Simulation summary

Calculations on an O atom (bonded to 2 In, 1 Ga and 1 Zn; to 1 In, 1 Ga and 1 Zn without the defect; 3.64 Å from the defect) at an O vacancy holding one H (charge -1; as H on metal; the missing O was bonded to 1 In, 1 Ga and 2 Zn; nearest metals Ga at 1.7 Å, Zn at 2.0 Å, Zn at 2.4 Å, In at 3.1 Å and Ga at 3.2 Å) in amorphous InGaZnO4 with r²SCAN (remark: such values missed their lab check; a learned potential made the glass; it may ionize in a larger cell; metals trap two of the electrons, and in HSE06 such forms are almost never as stable as charge +1) yield an electric quadrupole coupling constant C_Q of the O-17 nucleus of 2.90 MHz and a ηQ of 0.81.